Relaxed structures from a DFT study of Ir(cyclo[CH2CHCHCHCHCH])(MeCp) adsorbed on Ir(100)

They can include metastable forms and reference structures, such as a clean host or a free molecule. Learned potentials proposed many of the starting structures, and made any amorphous part.

A slab (C12H14Ir126), relaxed in rev-vdW-DF2 with the first 75 atoms held:
152
Lattice="13.643 0 0 0 13.643 0 0 0 25" pbc="T T F"
Ir 0 0 6
Ir 2.729 0 6
Ir 5.457 0 6
Ir 8.186 0 6
Ir 10.914 0 6
Ir 0 2.729 6
Ir 2.729 2.729 6
Ir 5.457 2.729 6
Ir 8.186 2.729 6
Ir 10.914 2.729 6
Ir 0 5.457 6
Ir 2.729 5.457 6
Ir 5.457 5.457 6
Ir 8.186 5.457 6
Ir 10.914 5.457 6
Ir 0 8.186 6
Ir 2.729 8.186 6
Ir 5.457 8.186 6
Ir 8.186 8.186 6
Ir 10.914 8.186 6
Ir 0 10.914 6
Ir 2.729 10.914 6
Ir 5.457 10.914 6
Ir 8.186 10.914 6
Ir 10.914 10.914 6
Ir 1.364 1.364 7.929
Ir 4.093 1.364 7.929
Ir 6.822 1.364 7.929
Ir 9.55 1.364 7.929
Ir 12.279 1.364 7.929
Ir 1.364 4.093 7.929
Ir 4.093 4.093 7.929
Ir 6.822 4.093 7.929
Ir 9.55 4.093 7.929
Ir 12.279 4.093 7.929
Ir 1.364 6.822 7.929
Ir 4.093 6.822 7.929
Ir 6.822 6.822 7.929
Ir 9.55 6.822 7.929
Ir 12.279 6.822 7.929
Ir 1.364 9.55 7.929
Ir 4.093 9.55 7.929
Ir 6.822 9.55 7.929
Ir 9.55 9.55 7.929
Ir 12.279 9.55 7.929
Ir 1.364 12.279 7.929
Ir 4.093 12.279 7.929
Ir 6.822 12.279 7.929
Ir 9.55 12.279 7.929
Ir 12.279 12.279 7.929
Ir 0 0 9.859
Ir 2.729 0 9.859
Ir 5.457 0 9.859
Ir 8.186 0 9.859
Ir 10.914 0 9.859
Ir 0 2.729 9.859
Ir 2.729 2.729 9.859
Ir 5.457 2.729 9.859
Ir 8.186 2.729 9.859
Ir 10.914 2.729 9.859
Ir 0 5.457 9.859
Ir 2.729 5.457 9.859
Ir 5.457 5.457 9.859
Ir 8.186 5.457 9.859
Ir 10.914 5.457 9.859
Ir 0 8.186 9.859
Ir 2.729 8.186 9.859
Ir 5.457 8.186 9.859
Ir 8.186 8.186 9.859
Ir 10.914 8.186 9.859
Ir 0 10.914 9.859
Ir 2.729 10.914 9.859
Ir 5.457 10.914 9.859
Ir 8.186 10.914 9.859
Ir 10.914 10.914 9.859
Ir 1.354 1.369 11.844
Ir 4.069 1.363 11.848
Ir 6.814 1.364 11.809
Ir 9.574 1.367 11.823
Ir 12.277 1.358 11.842
Ir 1.376 4.096 11.81
Ir 4.087 4.095 11.813
Ir 6.822 4.099 11.81
Ir 9.553 4.099 11.816
Ir 12.267 4.098 11.801
Ir 1.368 6.83 11.799
Ir 4.094 6.824 11.807
Ir 6.817 6.826 11.801
Ir 9.547 6.824 11.805
Ir 12.274 6.83 11.802
Ir 1.369 9.539 11.795
Ir 9.545 9.549 11.806
Ir 12.272 9.537 11.8
Ir 4.094 9.551 11.808
Ir 6.816 9.55 11.803
Ir 1.374 12.279 11.801
Ir 4.074 12.287 11.824
Ir 6.814 12.275 11.812
Ir 9.551 12.274 11.818
Ir 12.269 12.269 11.801
Ir 5.462 2.74 13.617
Ir 0.008 2.872 13.644
Ir 0 5.484 13.613
Ir 2.731 5.479 13.629
Ir 5.46 5.457 13.627
Ir 8.178 5.476 13.624
Ir 10.913 5.477 13.625
Ir -0.001 8.185 13.624
Ir 2.729 8.185 13.626
Ir 5.458 8.187 13.628
Ir 8.182 8.186 13.627
Ir 10.908 8.186 13.628
Ir 0.001 10.876 13.615
Ir 2.724 10.889 13.627
Ir 5.456 10.917 13.629
Ir 8.179 10.898 13.627
Ir 10.912 10.894 13.627
Ir 0 13.474 13.642
Ir 5.463 13.634 13.624
Ir 8.187 0.014 13.655
Ir 8.195 2.723 13.652
Ir 2.707 2.767 13.715
Ir 10.887 2.761 13.799
Ir 2.69 13.614 13.769
Ir 10.88 13.61 13.777
Ir 12.676 1.385 15.332
C 8.67 0.643 15.639
C 8.671 2.147 15.649
C 10.095 0.21 15.82
C 3.05 1.1 15.784
C 2.696 2.522 15.85
C 2.06 0.078 15.927
H 4.1 0.836 15.936
C 10.086 2.603 15.883
H 3.556 3.147 16.128
H 9.703 4.714 16.217
H 7.912 0.146 16.263
H 7.897 2.636 16.262
H 2.401 12.734 16.255
H 10.251 12.885 16.31
C 10.86 1.396 16.35
H 1.04 3.819 16.418
C 0.717 0.443 16.451
C 1.492 2.866 16.734
C 10.277 3.886 16.662
H 11.334 4.187 16.702
C 0.442 1.781 16.901
H 0.197 13.252 16.934
H 11.094 1.382 17.434
H 1.901 3.057 17.749
H 9.917 3.743 17.699
H 13.494 1.886 17.82

A slab (C12H14Ir126), relaxed in rev-vdW-DF2 with the first 75 atoms held:
152
Lattice="13.643 0 0 0 13.643 0 0 0 25" pbc="T T F"
Ir 0 0 6
Ir 2.729 0 6
Ir 5.457 0 6
Ir 8.186 0 6
Ir 10.914 0 6
Ir 0 2.729 6
Ir 2.729 2.729 6
Ir 5.457 2.729 6
Ir 8.186 2.729 6
Ir 10.914 2.729 6
Ir 0 5.457 6
Ir 2.729 5.457 6
Ir 5.457 5.457 6
Ir 8.186 5.457 6
Ir 10.914 5.457 6
Ir 0 8.186 6
Ir 2.729 8.186 6
Ir 5.457 8.186 6
Ir 8.186 8.186 6
Ir 10.914 8.186 6
Ir 0 10.914 6
Ir 2.729 10.914 6
Ir 5.457 10.914 6
Ir 8.186 10.914 6
Ir 10.914 10.914 6
Ir 1.364 1.364 7.929
Ir 4.093 1.364 7.929
Ir 6.822 1.364 7.929
Ir 9.55 1.364 7.929
Ir 12.279 1.364 7.929
Ir 1.364 4.093 7.929
Ir 4.093 4.093 7.929
Ir 6.822 4.093 7.929
Ir 9.55 4.093 7.929
Ir 12.279 4.093 7.929
Ir 1.364 6.822 7.929
Ir 4.093 6.822 7.929
Ir 6.822 6.822 7.929
Ir 9.55 6.822 7.929
Ir 12.279 6.822 7.929
Ir 1.364 9.55 7.929
Ir 4.093 9.55 7.929
Ir 6.822 9.55 7.929
Ir 9.55 9.55 7.929
Ir 12.279 9.55 7.929
Ir 1.364 12.279 7.929
Ir 4.093 12.279 7.929
Ir 6.822 12.279 7.929
Ir 9.55 12.279 7.929
Ir 12.279 12.279 7.929
Ir 0 0 9.859
Ir 2.729 0 9.859
Ir 5.457 0 9.859
Ir 8.186 0 9.859
Ir 10.914 0 9.859
Ir 0 2.729 9.859
Ir 2.729 2.729 9.859
Ir 5.457 2.729 9.859
Ir 8.186 2.729 9.859
Ir 10.914 2.729 9.859
Ir 0 5.457 9.859
Ir 2.729 5.457 9.859
Ir 5.457 5.457 9.859
Ir 8.186 5.457 9.859
Ir 10.914 5.457 9.859
Ir 0 8.186 9.859
Ir 2.729 8.186 9.859
Ir 5.457 8.186 9.859
Ir 8.186 8.186 9.859
Ir 10.914 8.186 9.859
Ir 0 10.914 9.859
Ir 2.729 10.914 9.859
Ir 5.457 10.914 9.859
Ir 8.186 10.914 9.859
Ir 10.914 10.914 9.859
Ir 1.366 1.371 11.804
Ir 4.097 1.354 11.842
Ir 6.824 1.373 11.811
Ir 9.558 1.367 11.8
Ir 12.268 1.368 11.796
Ir 1.372 4.073 11.824
Ir 4.091 4.07 11.846
Ir 6.824 4.087 11.812
Ir 9.552 4.094 11.807
Ir 12.28 4.093 11.808
Ir 1.36 6.814 11.812
Ir 4.092 6.814 11.807
Ir 6.829 6.821 11.808
Ir 9.554 6.818 11.802
Ir 12.278 6.816 11.803
Ir 9.552 9.547 11.806
Ir 12.277 9.546 11.806
Ir 1.358 9.551 11.818
Ir 4.093 9.573 11.821
Ir 6.828 9.553 11.815
Ir 1.356 12.27 11.802
Ir 4.088 12.275 11.842
Ir 6.827 12.269 11.802
Ir 9.558 12.274 11.803
Ir 12.266 12.272 11.8
Ir 5.596 0.007 13.648
Ir 8.212 0 13.615
Ir 10.914 -0.001 13.625
Ir 13.606 0.001 13.615
Ir 8.207 2.731 13.629
Ir 10.914 2.729 13.626
Ir 13.618 2.724 13.627
Ir 0.002 5.456 13.629
Ir 2.719 5.462 13.623
Ir 5.468 5.463 13.615
Ir 8.185 5.46 13.627
Ir 10.915 5.458 13.628
Ir 5.45 8.191 13.649
Ir 8.204 8.181 13.627
Ir 10.915 8.182 13.627
Ir 13.626 8.178 13.627
Ir 8.203 10.911 13.628
Ir 10.914 10.909 13.628
Ir 13.623 10.912 13.627
Ir 2.568 13.64 13.648
Ir 5.494 2.709 13.71
Ir 2.739 8.187 13.653
Ir 2.701 2.691 13.768
Ir 2.694 10.88 13.777
Ir 5.482 10.887 13.788
Ir 4.119 12.668 15.353
C 3.345 8.669 15.642
C 4.85 8.654 15.641
C 5.24 2.721 15.84
C 3.813 3.06 15.78
C 2.927 10.104 15.81
C 5.295 10.077 15.814
C 2.802 2.059 15.925
H 3.539 4.107 15.939
H 5.856 3.588 16.115
H 1.811 2.39 16.251
H 2.841 7.919 16.269
H 5.342 7.889 16.259
H 6.268 10.224 16.299
H 1.963 10.264 16.309
H 6.553 1.075 16.401
C 4.124 10.845 16.385
C 3.182 0.722 16.454
C 5.599 1.522 16.722
H 2.354 0.201 16.95
C 4.523 0.466 16.9
H 5.795 1.932 17.736
H 4.635 13.535 17.825
C 4.121 10.974 17.905
H 5.051 11.431 18.274
H 3.265 11.564 18.267
H 4.044 9.969 18.357

A slab (C12H14Ir126), relaxed in rev-vdW-DF2 with the first 75 atoms held:
152
Lattice="13.643 0 0 0 13.643 0 0 0 25" pbc="T T F"
Ir 0 0 6
Ir 2.729 0 6
Ir 5.457 0 6
Ir 8.186 0 6
Ir 10.914 0 6
Ir 0 2.729 6
Ir 2.729 2.729 6
Ir 5.457 2.729 6
Ir 8.186 2.729 6
Ir 10.914 2.729 6
Ir 0 5.457 6
Ir 2.729 5.457 6
Ir 5.457 5.457 6
Ir 8.186 5.457 6
Ir 10.914 5.457 6
Ir 0 8.186 6
Ir 2.729 8.186 6
Ir 5.457 8.186 6
Ir 8.186 8.186 6
Ir 10.914 8.186 6
Ir 0 10.914 6
Ir 2.729 10.914 6
Ir 5.457 10.914 6
Ir 8.186 10.914 6
Ir 10.914 10.914 6
Ir 1.364 1.364 7.929
Ir 4.093 1.364 7.929
Ir 6.822 1.364 7.929
Ir 9.55 1.364 7.929
Ir 12.279 1.364 7.929
Ir 1.364 4.093 7.929
Ir 4.093 4.093 7.929
Ir 6.822 4.093 7.929
Ir 9.55 4.093 7.929
Ir 12.279 4.093 7.929
Ir 1.364 6.822 7.929
Ir 4.093 6.822 7.929
Ir 6.822 6.822 7.929
Ir 9.55 6.822 7.929
Ir 12.279 6.822 7.929
Ir 1.364 9.55 7.929
Ir 4.093 9.55 7.929
Ir 6.822 9.55 7.929
Ir 9.55 9.55 7.929
Ir 12.279 9.55 7.929
Ir 1.364 12.279 7.929
Ir 4.093 12.279 7.929
Ir 6.822 12.279 7.929
Ir 9.55 12.279 7.929
Ir 12.279 12.279 7.929
Ir 0 0 9.859
Ir 2.729 0 9.859
Ir 5.457 0 9.859
Ir 8.186 0 9.859
Ir 10.914 0 9.859
Ir 0 2.729 9.859
Ir 2.729 2.729 9.859
Ir 5.457 2.729 9.859
Ir 8.186 2.729 9.859
Ir 10.914 2.729 9.859
Ir 0 5.457 9.859
Ir 2.729 5.457 9.859
Ir 5.457 5.457 9.859
Ir 8.186 5.457 9.859
Ir 10.914 5.457 9.859
Ir 0 8.186 9.859
Ir 2.729 8.186 9.859
Ir 5.457 8.186 9.859
Ir 8.186 8.186 9.859
Ir 10.914 8.186 9.859
Ir 0 10.914 9.859
Ir 2.729 10.914 9.859
Ir 5.457 10.914 9.859
Ir 8.186 10.914 9.859
Ir 10.914 10.914 9.859
Ir 1.375 1.371 11.804
Ir 4.094 1.365 11.802
Ir 6.819 1.367 11.801
Ir 9.54 1.373 11.805
Ir 12.278 1.38 11.795
Ir 1.375 4.083 11.801
Ir 4.097 4.089 11.797
Ir 6.821 4.091 11.801
Ir 9.542 4.087 11.807
Ir 12.274 4.078 11.791
Ir 1.371 6.827 11.804
Ir 4.101 6.824 11.798
Ir 6.812 6.819 11.797
Ir 9.543 6.821 11.795
Ir 12.277 6.846 11.816
Ir 9.569 9.547 11.85
Ir 4.1 9.552 11.803
Ir 6.817 9.551 11.803
Ir 1.371 12.274 11.797
Ir 4.101 12.278 11.799
Ir 6.816 12.279 11.797
Ir 9.544 12.274 11.802
Ir 12.28 12.265 11.806
Ir 1.346 9.545 11.852
Ir 12.284 9.552 11.901
Ir 2.749 0.006 13.619
Ir 5.458 0.002 13.624
Ir 8.164 0.01 13.617
Ir 10.926 0.035 13.633
Ir 13.632 0.031 13.638
Ir 0.007 2.729 13.612
Ir 2.734 2.729 13.624
Ir 5.457 2.729 13.628
Ir 8.181 2.729 13.626
Ir 10.909 2.73 13.618
Ir 2.756 5.445 13.613
Ir 8.164 5.449 13.62
Ir 13.628 5.422 13.615
Ir 5.458 5.453 13.624
Ir 2.771 8.187 13.629
Ir 5.458 8.183 13.624
Ir 8.146 8.18 13.626
Ir 2.759 10.923 13.628
Ir 5.458 10.919 13.626
Ir 8.159 10.919 13.625
Ir 10.937 5.423 13.655
Ir 10.731 7.979 13.85
Ir 0.153 11.087 13.846
Ir 10.78 11.098 13.832
Ir 0.203 7.989 13.929
Ir 12.231 9.512 15.089
C 13.102 5.744 15.647
C 11.51 13.334 15.644
C 13.015 13.326 15.641
C 11.607 5.838 15.675
C 0.217 7.014 15.894
C 11 7.183 15.925
C 11.036 11.926 15.903
C 13.45 11.906 15.867
H 1.278 6.811 16.084
H 11.023 0.482 16.233
H 13.515 0.461 16.235
H 13.493 4.853 16.165
H 11.12 5.021 16.229
H 9.952 7.127 16.244
H 8.946 12.364 16.301
C 12.249 11.147 16.357
H 0.755 11.762 16.396
C 11.807 8.205 16.653
C 9.771 11.769 16.72
H 9.44 10.721 16.768
C 13.227 7.809 17.031
H 0.193 8.69 17.293
H 11.244 8.714 17.449
H 12.25 10.835 17.416
H 9.958 12.122 17.751
H 13.21 7.166 17.939

A slab (C12H14Ir126), relaxed in rev-vdW-DF2 with the first 75 atoms held:
152
Lattice="13.643 0 0 0 13.643 0 0 0 25" pbc="T T F"
Ir 0 0 6
Ir 2.729 0 6
Ir 5.457 0 6
Ir 8.186 0 6
Ir 10.914 0 6
Ir 0 2.729 6
Ir 2.729 2.729 6
Ir 5.457 2.729 6
Ir 8.186 2.729 6
Ir 10.914 2.729 6
Ir 0 5.457 6
Ir 2.729 5.457 6
Ir 5.457 5.457 6
Ir 8.186 5.457 6
Ir 10.914 5.457 6
Ir 0 8.186 6
Ir 2.729 8.186 6
Ir 5.457 8.186 6
Ir 8.186 8.186 6
Ir 10.914 8.186 6
Ir 0 10.914 6
Ir 2.729 10.914 6
Ir 5.457 10.914 6
Ir 8.186 10.914 6
Ir 10.914 10.914 6
Ir 1.364 1.364 7.929
Ir 4.093 1.364 7.929
Ir 6.822 1.364 7.929
Ir 9.55 1.364 7.929
Ir 12.279 1.364 7.929
Ir 1.364 4.093 7.929
Ir 4.093 4.093 7.929
Ir 6.822 4.093 7.929
Ir 9.55 4.093 7.929
Ir 12.279 4.093 7.929
Ir 1.364 6.822 7.929
Ir 4.093 6.822 7.929
Ir 6.822 6.822 7.929
Ir 9.55 6.822 7.929
Ir 12.279 6.822 7.929
Ir 1.364 9.55 7.929
Ir 4.093 9.55 7.929
Ir 6.822 9.55 7.929
Ir 9.55 9.55 7.929
Ir 12.279 9.55 7.929
Ir 1.364 12.279 7.929
Ir 4.093 12.279 7.929
Ir 6.822 12.279 7.929
Ir 9.55 12.279 7.929
Ir 12.279 12.279 7.929
Ir 0 0 9.859
Ir 2.729 0 9.859
Ir 5.457 0 9.859
Ir 8.186 0 9.859
Ir 10.914 0 9.859
Ir 0 2.729 9.859
Ir 2.729 2.729 9.859
Ir 5.457 2.729 9.859
Ir 8.186 2.729 9.859
Ir 10.914 2.729 9.859
Ir 0 5.457 9.859
Ir 2.729 5.457 9.859
Ir 5.457 5.457 9.859
Ir 8.186 5.457 9.859
Ir 10.914 5.457 9.859
Ir 0 8.186 9.859
Ir 2.729 8.186 9.859
Ir 5.457 8.186 9.859
Ir 8.186 8.186 9.859
Ir 10.914 8.186 9.859
Ir 0 10.914 9.859
Ir 2.729 10.914 9.859
Ir 5.457 10.914 9.859
Ir 8.186 10.914 9.859
Ir 10.914 10.914 9.859
Ir 1.366 1.366 11.801
Ir 4.09 1.361 11.799
Ir 6.823 1.371 11.819
Ir 9.544 1.378 11.808
Ir 12.268 1.375 11.825
Ir 1.367 4.097 11.822
Ir 4.095 4.086 11.805
Ir 6.833 4.085 11.826
Ir 9.552 4.087 11.838
Ir 12.272 4.09 11.837
Ir 1.368 6.817 11.828
Ir 4.091 6.821 11.797
Ir 6.814 6.824 11.787
Ir 9.558 6.815 11.829
Ir 12.287 6.83 11.805
Ir 1.361 9.537 11.819
Ir 6.816 9.549 11.797
Ir 9.549 9.544 11.809
Ir 4.091 9.552 11.801
Ir 12.291 9.553 11.806
Ir 1.369 12.277 11.796
Ir 4.092 12.274 11.8
Ir 6.816 12.271 11.811
Ir 9.541 12.26 11.798
Ir 12.282 12.282 11.8
Ir 0.013 2.705 13.632
Ir 2.731 2.727 13.628
Ir 5.439 2.719 13.627
Ir 2.76 5.456 13.63
Ir 5.458 5.462 13.619
Ir 2.762 8.187 13.624
Ir 5.459 8.184 13.624
Ir 8.166 8.177 13.621
Ir 0.003 10.949 13.616
Ir 2.73 10.915 13.627
Ir 5.455 10.91 13.626
Ir 8.178 10.881 13.62
Ir 10.915 10.914 13.605
Ir 0.021 13.64 13.622
Ir 2.728 13.642 13.624
Ir 5.434 13.632 13.62
Ir 8.189 13.619 13.636
Ir 10.896 13.618 13.635
Ir 0.007 5.444 13.682
Ir 8.124 5.495 13.675
Ir 11.002 5.541 13.732
Ir 0.028 8.24 13.72
Ir 10.925 8.214 13.664
Ir 10.952 2.626 13.824
Ir 8.094 2.631 13.864
Ir 9.523 4.192 15.298
C 8.763 0.302 15.648
C 10.267 0.297 15.635
C 13.039 5.799 15.724
C 10.71 1.712 15.842
C 11.535 5.772 15.804
C 0.02 7.121 15.786
C 11.414 8.265 15.751
C 12.9 8.335 15.765
C 8.306 1.709 15.924
H 1.057 7.162 16.122
H 10.953 9.178 16.151
H 13.367 9.227 16.193
H 8.268 13.152 16.228
H 10.765 13.159 16.227
H 6.203 1.302 16.266
H 11.68 1.851 16.333
H 13.569 5.012 16.277
C 9.523 2.467 16.389
H 11.245 4.854 16.397
H 9.804 6.956 16.376
C 10.903 7.008 16.432
C 7.03 1.871 16.719
H 6.719 2.922 16.792
H 9.551 2.71 17.469
H 11.177 7.041 17.512
H 7.189 1.484 17.744
